Within HSE06, the Hf–O complex (Hf_In–O_i) in bixbyite indium(III) oxide (charge 0, spin 1/2, on the In site with 6 O at a mean 2.19 Å, about C1 symmetry, nucleus: In with 6 O at 2.12 to 2.27 Å, 2.58 Å from the atom with the most spin) (remark: this charge is never the stable one; the isotropic part lacks core polarization) is found to have a ¹¹⁵In isotropic hyperfine constant of -83.5 MHz and an axial hyperfine parameter b for indium-115 (with A∥ = a + 2b) of 2.76 MHz.